[r²SCAN] NbCoCu (Imma), +2.4% uniaxial strain along [001], other dimensions held: computed band gap = 0.00 eV